{"formula": "Ba1 Hg3 Sb1", "sg": "I4mm, #107", "xc": "r2SCAN+rVV10", "imaginary part of the interband dielectric function at 0.5 eV": 5.7, "imaginary part of the interband dielectric function at 0.75 eV": 12, "imaginary part of the interband dielectric function at 1 eV": 39, "imaginary part of the interband dielectric function at 1.25 eV": 26, "imaginary part of the interband dielectric function at 1.5 eV": 19, "imaginary part of the interband dielectric function at 2 eV": 22}
{"formula": "Ag1 Se3 Sn2", "sg": "Immm, #71", "xc": "r2SCAN", "Ag–Se nearest-neighbor distance [angstrom]": 2.88, "Sn–Se nearest-neighbor distance [angstrom]": 2.88}
{"formula": "RhV2S4", "sg": "C2/m", "xc": "r2SCAN", "electric field gradient (EFG) Vzz at rhodium nuclei [×10²¹ V/m²]": 4.24, "quadrupole asymmetry parameter for rhodium": 0.61, "electric field gradient (EFG) Vzz at vanadium nuclei [×10²¹ V/m²]": 2.12, "quadrupole asymmetry parameter for vanadium": 0.55, "V NQCC (absolute value) [MHz]": 2.67, "highest V NQR frequency [MHz]": 0.553}
{"formula": "Ca3WO5Cl2", "sg": "Pnma", "xc": "r2SCAN", "electric field gradient (EFG) Vzz at tungsten nuclei [×10²¹ V/m²]": 28.2, "quadrupole asymmetry parameter for tungsten": 0.00}
{"formula": "Au2 Bi1 La2", "sg": "P4/mbm, #127", "xc": "r2SCAN+rVV10", "spectral width of the hyperbolic regime [eV]": 0.00, "mean imaginary dielectric constant ε₂ due to interband transitions at wavelengths of 800 to 2500 nm": 37}
{"formula": "soddyite (U2SiO8·2H2O)", "xc": "r2SCAN", "H–O nearest-neighbor distance [angstrom]": 0.97, "Si–O nearest-neighbor distance [angstrom]": 1.63, "U–O nearest-neighbor distance [angstrom]": 1.79}
{"formula": "In2 Sc5 Ti1", "sg": "Amm2, #38", "xc": "r2SCAN", "n(Sc 3d) per atom summed over filled states": 1.8, "centroid of the occupied Sc 3d PDOS (EF = 0) [eV]": -1.26, "n(Ti 3d) per atom summed over filled states": 2.9, "centroid of the occupied Ti 3d PDOS (EF = 0) [eV]": -1.05, "n(In 5s) per atom summed over filled states": 1.2, "centroid of the occupied In 5s PDOS (EF = 0) [eV]": -6.01}
{"formula": "Am1 H5 N1 O10 P3", "sg": "P-1, #2", "xc": "r2SCAN+rVV10", "electric field gradient (EFG) Vzz at nitrogen nuclei [×10²¹ V/m²]": -1.05, "quadrupole asymmetry parameter for nitrogen": 0.39, "N NQCC (absolute value) [MHz]": 0.521, "highest N NQR frequency [MHz]": 0.442}
{"formula": "Fe1 Pd2 Sc3", "sg": "P4/mmm, #123", "xc": "r2SCAN", "avg. Bader charge (Sc) [e]": 1.50, "avg. Bader charge (Fe) [e]": -1.40, "avg. Bader charge (Pd) [e]": -1.55}
{"formula": "MgGa5", "sg": "Cm", "xc": "r2SCAN", "V/N [A^3/atom]": 18.1}
{"formula": "Ba2 Cu1 Ga6 Ru1", "sg": "R-3m, #166", "xc": "r2SCAN", "mean imaginary dielectric constant ε₂ due to interband transitions at wavelengths of 800 to 2500 nm": 40}
{"formula": "K5O2Br", "sg": "Cmcm", "xc": "r2SCAN+rVV10", "energy separation ΔE to the next valence band [eV]": 0.00}